First-principles data

| Formula | Symmetry | System | Theory | Result |
|---|---|---|---|---|
| 1T-VTe2 | P-3m1 | - | LDA | N(E) within ~0.2 eV of EF 0.860 states/eV per atom; average electron speed at the Fermi level 3.010 10⁵ m/s; maximum local spin moment 0.006 μB; spin polarisation near the Fermi level 1.33 % |
| MgPt3N3F3 | Pm | -2% biaxial strain in the (001) plane | PBE | theoretical band gap 0.00 eV |